At the MACE-MPA-0 (machine-learned potential) level, Os<sub>2</sub>O<sub>5</sub> (space group C2/m, no. 12) shows an atomic volume of 12.4 Å³/atom.
At the SOGGA level, PtPdSn<sub>4</sub> (space group P4/mmm, no. 123) shows an atomic volume of 22.1 Å³/atom.
According to SCAN+rVV10, ordered W<sub>0.5</sub>Mo<sub>0.5</sub> (space group Cmmm, no. 65) has an atomic volume of 15.6 Å³/atom.
According to HISS, KMgCdInSe2S2 (space group C2) has an atomic volume of 28.1 Å³/atom.